DFT results

compound & symmetry & case & functional & remark & result \\
\hline
monoclinic Cu₂Ga₂S₃Se & #5 & palladium substituting for copper, Pd doping level: 25% & PBEsol & doubtful & theoretical highest occupied to lowest unoccupied eigenvalue gap 0.000 eV \\
orthorhombic GaAlAsSb & #25 & zinc substituting for gallium, on 1 of 8 sublattice sites & PBE & - & theoretical highest occupied to lowest unoccupied eigenvalue gap 0.000 eV \\
antiperovskite Y₃InC & - & neutral missing indium atom, 35 atoms/cell & PBEsol & - & theoretical highest occupied to lowest unoccupied eigenvalue gap 0.000 eV \\
monoclinic ordered Sn₀.₅Ge₀.₅Te & #8 & aluminum substituting for tin, on 1 of 9 sublattice sites & r2SCAN & - & theoretical highest occupied to lowest unoccupied eigenvalue gap 0.000 eV \\
trigonal Ga₂AlAsSb₂ & #156 & neutral missing antimony atom (next to 3 Al and 1 Ga), 24 atoms/cell & revPBE & - & theoretical highest occupied to lowest unoccupied eigenvalue gap 0.000 eV \\
rutile MgF₂ & - & oxygen substituting for fluorine, on 1 of 16 sublattice sites & PBE0@PBE & - & theoretical highest occupied to lowest unoccupied eigenvalue gap 5.104 eV; net spin magnetic moment per cell 1 Bohr magnetons; maximum spin magnetic moment on a single atom 0.513 Bohr magnetons \\
rhombohedral CdNiO₂ & #166 & neutral missing oxygen atom, 32 atoms/cell & PBE & - & theoretical highest occupied to lowest unoccupied eigenvalue gap 0.000 eV \\
Zr3Ge3N8 & R3 & neutral Ge vacancy, 28-atom cell & PBE0@PBE & - & theoretical highest occupied to lowest unoccupied eigenvalue gap 1.281 eV; net spin magnetic moment per cell 3.992 Bohr magnetons; maximum spin magnetic moment on a single atom 0.238 Bohr magnetons \\